{"formula": "MgSbSe2Br", "case": "(110)-oriented slab, about 11 Å thick (on the ordered crystal's own axes), with I for the outermost Br", "xc": "HSE06", "calculated E_g [eV]": 2.26}
{"formula": "Nb3Al5", "sg": "No. 123", "case": "substitutional Fe on the Al site (next to 6 Al and 6 Nb), 1 in 20", "xc": "MS-PBEl", "remark": "doubtful", "total spin magnetic moment of the cell [μ_B]": 2.125}
{"formula": "Al2BP2As(100) surface", "sg": "No. 119", "case": "9.1 Å film", "xc": "optB86b-vdW", "electron work function [eV]": 5.07}
{"formula": "Cd3ZnSe4", "sg": "No. 121", "xc": "PET-OMat-S (machine-learned potential)", "Hill-averaged shear modulus G_H [GPa]": 18.02, "Hill-averaged Young's modulus [GPa]": 47.84, "stiffness matrix element C11 [GPa]": 60.85, "stiffness matrix element C12 [GPa]": 38.78, "stiffness matrix element C13 [GPa]": 39.01, "stiffness matrix element C33 [GPa]": 60.76}